Simulation summary

crystal	space group	system	theory	remark	result
α-cristobalite SiO2(101) with 4.9 single silanols per nm²	-	etch step (*O)3SiF + H2O(g) → (*O)2SiF(OH) + *OH (H2O breaking the Si-O back bond; biaxially strained by -2%), 1.57 nm² cell	transition-state theory on HSE06-D3(BJ)//r2SCAN+rVV10 with a CCSD(T) cluster correction	r2SCAN+rVV10 missed its lab check on barriers; a higher saddle may lie on the way	common logarithm of the rate in s⁻¹ per empty site for crossing the barrier from the gas at 1 Torr and 25 °C -21.0; common logarithm of the rate in s⁻¹ per empty site for crossing the barrier from the gas at 1 Torr and 250 °C -11.2; common logarithm of the rate in s⁻¹ per empty site for crossing the barrier from the gas at 1 Torr and 600 °C -5.9; decadic logarithm of the barrier-crossing rate constant in s⁻¹ from the adsorbed state at 25 °C -20.7; decadic logarithm of the barrier-crossing rate constant in s⁻¹ from the adsorbed state at 250 °C -6.8; decadic logarithm of the barrier-crossing rate constant in s⁻¹ from the adsorbed state at 600 °C 0.6
the reactant complex of the gas-phase protolysis Al(CH3CH(CH3)O)(CH3)2 + CH3SH → Al(CH3S)(CH3)2 + CH3CH(CH3)OH	-	singlet	r2SCAN-D4//ωB97X-D3(BJ)	not checked against measurements	enthalpy relative to the separated reactants at 298 K -60.3 kJ mol⁻¹
unsupported (001) nanosheet comprising 6 cationic layers of orthorhombic Pca21-HfO2	-	polar axis along c, under -3% biaxial strain, 1 OH⁻ adsorbed on the positive surface and 1 H⁺ on the negative surface per 25 Å² cell	HSE06 on r2SCAN+rVV10 geometries	not checked against measurements; rough, as the bare film leaves this phase	H2O adsorption energy per pair of charges placed on the faces, relative to the clean slab (negative if exothermic) 0.207 eV
CH2C(ads) → CHC(ads) + H(ads) on tetragonal MoSi2(110) (Mo/Si termination)	-	-	harmonic transition-state theory on RPBE//rev-vdW-DF2	a much lower path may exist	log10(k_f/s⁻¹) at 200 °C -3.1; log10(k_f/s⁻¹) at 300 °C -0.3; log10(k_f/s⁻¹) at 400 °C 1.8; log₁₀(k_−1/s⁻¹), reverse step, per site with θ = 1 for each reacting adsorbate, T = 300 °C 6.6
MgAl2O4 spinel	Fd-3m	Ti on Mg's site, in the growth that favours it most, with chemical potentials relative to the elements of -1.02 eV for Ti and -1.63 eV for Mg	r2SCAN with HSE06 band edges	not checked against measurements	charge-state +2 formation energy (E_F at the VB maximum) -7.54 eV; charge-state +1 formation energy (E_F at the VB maximum) -3.63 eV; charge-state 0 formation energy (E_F at the VB maximum) 1.78 eV; formation energy (E_F = E_g/2) -0.36 eV
Re_3 cluster on H-terminated 4H-SiC(0001) (one H per top-layer Si atom)	-	lowest-energy structure found, surface reactions included	rev-vdW-DF2	the same calculation in r2SCAN+rVV10 missed its lab check; it reacts with the surface, and a lower structure may well be missing	energy gain per atom on clustering of isolated adatoms (positive if clustering is favorable) 1.57 eV; E/atom above the bulk metal 3.24 eV; cohesive energy per atom of the adsorbed cluster, including its bonding to the surface, vs. free atoms (positive = bound) 4.84 eV
Ca and Zr co-doped wurtzite AlN (8.33% and 8.33% of cation sites, respectively)	-	biaxially strained (+1%) (0001) film, single Al40Ca4Zr4N48 SQS, coherent polarization reversal through the layered hexagonal phase	LDA	the same calculation in r2SCAN+rVV10 missed its lab check; real films switch at far lower fields	intrinsic coercive field from the maximum slope of the switching path, forward 24.5 MV/cm; homogeneous-switching coercive field from the path's steepest slope, backward 23.6 MV/cm
monoclinic O2Zr	P2_1/c, monoclinic	Ta–La complex (Ta_Zr–La_Zr), lowest-energy configuration for each charge state	HSE06	not checked against measurements	relaxation volume for q = -1, E_F at the VBM 10.6 Å3; relaxation volume for q = -1, E_F at the CBM 11.2 Å3
Ga(OH)2(H2O)–PH2 + H3O⁺(aq) (Ga–P acid hydrolysis, GaP cluster model)	-	1 further explicit water, etchant at 1 mol/L, hydrolysis	ωB97M-V/C-PCM//B3LYP-D4	this method missed its lab check; includes the metal's uptake of water; the metal may hold too few waters; with so few waters the separated reactants lie too high, so the etchant seems too reactive	ΔG(separated reactants → product complex) at 25 °C -26.0 kJ mol⁻¹
gaseous SbCl	-	name: antimony monochloride	binary-encounter-Bethe (BEB) theory on G0W0 levels//ωB97X-D3(BJ)	not checked against measurements	electron energy E_max at peak ionization cross section 56 eV
AlOs	Pm-3m, cubic	vacancy-assisted Ga migration, Os-substitutional, in a pair with V_Os, rich limits at Δμ_i = 0 or zero vacancy formation energy, whichever is reached first, without other compounds	PBEsol on r2SCAN geometries	the same calculation in r2SCAN missed its lab check; an upper bound; diffusion in real samples may be far faster	Q with thermal equilibrium vacancies (Os-rich limit) 4.29 eV; Q with thermal equilibrium vacancies (Al-rich limit) 3.59 eV
the aqueous cleavage of the Si-O bond of Si(CH3)2-O in the ring Si(CH3)2O(SiH2O) (a cluster model of a low-k organosilicate) by water	-	3 further explicit waters, in pure water, associative path	ωB97M-V/C-PCM//B3LYP-D4	this method missed its lab check; the change with temperature is unreliable	log10 of the Eyring rate constant per bond (s⁻¹) in pure water at 80 °C 2.0; log10 of the Eyring rate constant per bond (s⁻¹) in pure water at 160 °C 2.5
Ge–Si bond cleavage in Ge(SiH3)2F-SiH3 (a cluster model of SiGe) by OH⁻ in aqueous solution	-	3 added explicit waters, c(etchant) = 1 mol/L, along the associative path	PBE0-D3(BJ)/SMD//B3LYP-D4	this method missed its lab check; ωB97M-V's barriers for Ge and SiGe are far above those from measured etch rates	ΔG‡ at 25 °C (maximum rise in G from the reactants or any prior minimum) 105.8 kJ mol⁻¹; base-10 logarithm of the per-bond Eyring rate in s⁻¹ at 25 °C and an etchant concentration of 1 mol L⁻¹ -5.7
β-Ga2O3	C2/m, monoclinic	Zn–Ti complex (Zn_Ga–Ti_Ga), charge +1, spin 1/2, on the Ga site with 4 O at a mean 1.84 Å and the Ga site with 6 O at a mean 2.00 Å, about C1 symmetry, nucleus: Ga with 4 O at 1.81 to 1.91 Å, 1.91 Å from the atom with the most spin	DD-PBE0 on HSE06 geometries	-	e²qQ/h for ⁶⁹Ga 31.5 MHz; integrated spin magnetization in the atom's Voronoi volume -0.006 electrons
β-Si3N4(0001) covered with NH2 (6.0 nm⁻²) and NH (6.0 nm⁻²)	-	band of the rock of CH2 bonded to C and N (mixed with the rock of CH3 bonded to C; one mode per cell) at the reacting site after the step N-H* + Hf(NEtMe)4 → N-Hf(NEtMe)3* + HNEtMe, 1.5 nm² surface cell	r2SCAN+rVV10	the product may have lower forms	participation of the named motion in the band 45 %
zincblende Si0.5Ge0.5	F-43m, cubic	Ag dopant on a Si site, an ordered alloy, charge 0, spin 1/2, about Cs symmetry, nucleus: Si with 4 Ge at 2.38 to 2.40 Å, 4.67 Å from the atom with the most spin, mean of 2 alike	r2SCAN on HSE06 geometries	not the lowest state that a search found; not HSE06's ground state; may be spin-contaminated; sensitive to the k-mesh	integrated spin magnetization in the atom's Voronoi volume 0.033 electrons